Computed values

formula & symmetry & case & functional & remark & result \\
\hline
first transition state in the aqueous oxidation of the Ge-Ge bond of GeH(OH)2-GeH3 (a cluster model of germanium) by H2O2 with NH3 & - & 3 further explicit waters, etchant at 1 mol/L, its parts already together, multistep oxidation; at this point: Ge-O forms and H transfer & ωB97M-V/SMD//B3LYP-D4 & - & Ge(central)–Ge(leaving) Wiberg index 0.94; net atomic charge of the germanium centre from intrinsic atomic orbitals 1.03 e; partial charge on the leaving germanium from intrinsic atomic orbital analysis 0.25 e; Wiberg index for the partially formed Ge-O bond 0.17 \\
Si(100)-(2×1):H,OH with one of each on every dimer and all OH along the same edge of the row & - & N atom (in C6H19AlN3; bonded to 2 C and Al; accepting an H bond from O) of reacted Al(NMe2)3 (turned into C6H19AlN3 (with H from the slab, on O)), surface coverage 0.85 nm⁻² & PBEsol ΔSCF on r²SCAN+rVV10 geometries & not checked against measurements; the surface is metastable, as it has a lower form; other products may be lower & N 1s CLS (reference: N bonded to 2 C and Al in gas-phase Al(N(CH3)2)3) -0.71 eV \\
bare β-Si3N4(0001) & - & reaction AlMe3 → AlMe2* + Me* (dissociative adsorption), slab area 1.50 nm² per cell & r²SCAN+rVV10 & not checked against measurements & reactant adsorption energy (negative if bound) -3.05 eV \\
CH3CH2I adsorbed on the (0001) face of ruthenium with an existing adlayer of 2.5 acac/nm² & - & 1.59 nm² cell, acac: acetylacetonate & r²SCAN+rVV10//rev-vdW-DF2 & the same calculation in rev-vdW-DF2 missed its lab check on clean surfaces; the clean surface's cell may differ in width & shift in adsorption energy vs. the clean surface (positive if weaker) -0.06 eV \\
V_O–H complex near the a-Al2O3/bixbyite In2O3(001) interface & - & z = 0.0 Å into amorphous Al2O3, with z = 0 at interface 2 & HISS & one site in one model; a nearby site is lower; a lower state of another sort isn't counted; the passivant doesn't stay bonded at the defect; its depth differs with its charge; not checked against measurements & binding energy of H relative to a free H atom (positive if bound), charge state +1 before and after binding 3.66 eV \\
gallium zinc oxide (amorphous, 1 Ga per 1 Zn) & - & O atom (bonded to 2 Ga and 1 Zn; 2.71 Å from the defect) at an O vacancy holding one H (charge -1; as H on metal; the missing O was bonded to 1 Ga and 3 Zn; nearest metals Zn at 1.7 Å, Zn at 1.9 Å, Ga at 2.2 Å, Zn at 2.6 Å and Ga at 3.2 Å) & r2SCAN meta-GGA & such values missed their lab check; a learned potential made the glass; metals trap two of the electrons & ¹⁷O quadrupole coupling C_Q (eQV_zz/h) 5.33 MHz; quadrupolar asymmetry parameter ηQ 0.47 \\
the reaction SiH2Cl2* → SiHCl2* + H* on Si-terminated TaSi2(10-12) precovered with 15.7 F per nm² & - & 1.53 nm² cell & harmonic transition-state theory on RPBE//rev-vdW-DF2 & the surface itself rearranges; the layer rearranges into a lower form than its reference; it may split as it lands; the layer has a lower arrangement that the search missed; counts from the reactant's rearranged layer; the search may have missed a lower arrangement of the layer; may include a further rebuilding of the surface; the reactant is unbound in this method, so this means little & log10(kf/s⁻¹) at 200 °C -13.4; log10(kf/s⁻¹) at 300 °C -9.0; log10(kf/s⁻¹) at 400 °C -5.9 \\
bare C54-phase TiSi2(001) & - & C atom (bonded to 2 H, N and C; one of 6 alike) of intact adsorbed Ta(NtBu)(NEt2)3, surface coverage 0.64 nm⁻² & RPBE ΔSCF on r²SCAN+rVV10 geometries & not checked against measurements; the thin slab distorts; the surface is metastable, as it has a lower form; partly dissociated, with a bond stretched by over 18%; at best metastable, as a reacted form is lower; a bond of the surface opens & core-level C 1s binding-energy shift (relative to C bonded to 2 H, N and C in gaseous Ta(NtBu)(NEt2)3, a mean over 6 such atoms, after adding the adsorbate-free surface's work function) -1.50 eV \\
the reaction NH3* → NH2* + H* on Mo(321) precovered with 10.8 F per nm² & - & 1.11 nm² cell & harmonic transition-state theory on rev-vdW-DF2 & this method missed its lab check on clean surfaces' barriers & log10(kf/s⁻¹) at 200 °C 3.3; log10(kf/s⁻¹) at 300 °C 4.8; log10(kf/s⁻¹) at 400 °C 5.9; log10 of the reverse rate constant in s⁻¹ at 300 °C, per site at unit coverages 3.0 \\
Ge interstitial in a-ZrO2 & - & in charge state +1, EF = (E_VBM + E_CBM)/2, averaged over the most favourable site per cell & r2SCAN meta-GGA & not checked against measurements; a learned potential made the glass; charge or spin leaves the guest in some cells & solution energy with bulk germanium as the reference state 1.44 eV; incorporation energy relative to an isolated Ge atom -2.44 eV \\
a-In–Ga–Zn–O with cation ratio In:Ga:Zn = 1:4:1 & - & O atom (bonded to 3 Ga and 1 Zn; 3.22 Å from the defect) at an O vacancy (charge +2; the missing O was bonded to 1 In, 2 Ga and 1 Zn; nearest metals Ga at 1.9 Å, Zn at 2.2 Å, In at 2.3 Å, Ga at 2.4 Å and Ga at 3.5 Å) & HSE06 on r²SCAN geometries & such values missed their lab check; a learned potential made the glass; includes a lasting rearrangement of the glass & ¹⁷O quadrupole coupling C_Q (eQV_zz/h) -3.08 MHz \\
[Ru(C3H4N2)2(OH)(H2O)3]2+ in water & - & octahedral, doublet, ligand bound by 2 ring N, protonated at ring N ×2; ligand, in any protonation state: pyrazole & ωB97M-V/SMD//B3LYP-D4 with no outer waters & - & HOMO energy -9.255 eV; lowest virtual orbital energy εL (possibly a diffuse state) -0.966 eV; implicit solvation energy -809.9 kJ/mol; dipole moment μ about the centre of mass 10.86 D \\
cubic Y2O3 & Ia-3 & Ca on Y's site, on the Y site with 6 O neighbours at a mean 2.28 Å, net spin 1 μB at charge 0 and 0 μB at charge -1 & r2SCAN meta-GGA & the same atoms are lower as another defect; depends on the cell's size; the host also self-traps holes; such energies were too low in their lab check & vertical excitation energy from the VBM to the defect level, initial charge state 0 0.45 eV \\
initially clean rutile SnO2(110) with 2.3 O atoms per nm² each replaced by 2 F atoms & - & reaction O(surface) + 2 HF(g) → 2 F(surface) + H2O(g), 1.29 nm^2 surface supercell & HSE06//r²SCAN+rVV10 & not checked against measurements; sensitive to the slab's thickness & mean reaction energy between zero coverage and this coverage -1.87 eV; avg. reaction energy, initial coverage 1.6 nm⁻², final coverage as stated -1.68 eV \\
surface step H2* → 2 H* over mixed Al/Rh-terminated RhAl(110) carrying 13.8 H per nm² & - & cell cross-section 1.01 nm^2 & rev-vdW-DF2 & getting through the layer probably has a higher barrier & H–H distance at the transition state (breaking bond) 1.16 Å; absolute value of the transition-state imaginary frequency, frozen slab 769 cm^-1; net charge on the adsorbate at the saddle point (Bader partitioning) -0.12 e; zero-point energy correction to the forward activation energy 0.02 eV \\
pristine monoclinic ZrO2(-111) & - & Cl atom (bonded to 2 Zr of the surface) of the adsorbed product of the step TiCl3* → TiCl2* + Cl* (earlier: TiCl4 dissociates at its bond to Cl), surface coverage 0.75 nm⁻² & r²SCAN+rVV10 & the product may have lower forms & smallest r(Cl–Zr) to a substrate atom 2.54 Å; max. Cl-Zr bond length (adsorbate-substrate) 3.13 Å; vertical offset Δz from the highest non-H atom of the pre-adsorption surface 0.9 Å \\
alpha-Al2O3 & R-3c & Cl on O's site next to Ga on Al's site, charge +2, spin 1/2, about C1 symmetry, nucleus: Ga with 4 O at 1.80 to 2.11 Å and 1 Cl at 2.33 Å, part of the defect, 2.63 Å from the atom with the most spin & r²SCAN on HSE06 geometries & - & nuclear quadrupole coupling constant (NQCC) of gallium-69 45.9 MHz; ∫(ρ↑ − ρ↓) dV over the atom's Voronoi cell 0.000 electrons \\
C on N's site with added H near the interface of Al2O3 on GaN(0001) & - & 4.1 Å into the GaN from interface 1, the Ga face, (0001), of GaN against Al2O3 & HISS & one site in one model; not checked against measurements & binding energy of H relative to a free H atom (positive if bound), charge state +1 before and after binding 3.35 eV; binding energy of H relative to a free H atom (positive if bound), charge state 0 before and after binding 3.44 eV; binding energy (BE) relative to gas-phase atomic H (EF − E_VBM = 0 in GaN, positive means bound) 3.35 eV; binding energy with respect to free atomic hydrogen for a mid-gap Fermi level in GaN (positive means favourable) 2.49 eV; binding energy with respect to free atomic hydrogen for a Fermi level at the GaN conduction-band edge (positive means favourable) 0.46 eV \\
wurtzite GaN & P63mc & Li on Ga's site next to S on N's site, charge +1, spin 1, about Cs symmetry, nucleus: Ga with 4 N at 1.93 to 1.94 Å, 1.94 Å from the atom with the most spin, mean of 4 alike & HSE06 hybrid DFT & - & nuclear quadrupole coupling constant (NQCC) of gallium-69 12.0 MHz; electric field gradient asymmetry parameter 0.54; ∫(ρ↑ − ρ↓) dV over the atom's Voronoi cell -0.007 electrons; local s-channel spin population (PAW-sphere projection) -0.006 electrons; p-orbital spin population in the atom's PAW sphere -0.011 electrons; atomic d spin population ρd (PAW sphere) 0.009 electrons \\
cubic Au (gold) & Fm-3m, cubic & Hf substitutional & optB86b-vdW on r²SCAN geometries & not checked against measurements & E_sol(Hf) vs. bulk Hf -1.84 eV \\
CuAl2 & I4/mcm & dissolved Bi, rich limits set by the pure elements or spontaneous vacancies, ignoring other compounds & r2SCAN meta-GGA & this method missed its lab check; this route is in doubt & activation energy for Al-vacancy-mediated diffusion at equilibrium under Cu-rich conditions, referenced to the most stable site 1.51 eV; activation energy for Al-vacancy-mediated diffusion at equilibrium under Al-rich conditions, referenced to the most stable site 1.75 eV \\
zinc-blende boron nitride & - & N-site C adjacent to B-site Si, S = 1/2 center, net charge +1, symmetry ~C3v & HSE06 hybrid DFT & probably depends on the cell's size & total net spin on boron atoms 0.03 electrons; total net spin on carbon atoms 0.26 electrons; total net spin on nitrogen atoms 0.65 electrons; total net spin on silicon atoms 0.06 electrons \\
hafnon (hafnium orthosilicate) & - & Si-site B adjacent to an O monovacancy, charge 0, spin 1/2, about Cs symmetry, nucleus: Hf with 7 O at 2.10 to 2.26 Å, with the most spin & PBEsol on HSE06 geometries & hardly checked against measurements for such a metal; the orbital term is left out, and may be large; the isotropic part lacks core polarization & A_iso(¹⁷⁷Hf) 178 MHz; dipolar ¹⁷⁷Hf hyperfine coupling constant T (A∥ = a_iso + 2T) 14.4 MHz \\
wurtzite aluminum nitride & - & Al-site Sc adjacent to a N interstitial, +2 charge state, slightly distorted from Cs to C1 symmetry & PBEsol at r²SCAN's lattice & - & length of the defect's N-N bond 1.201 Å \\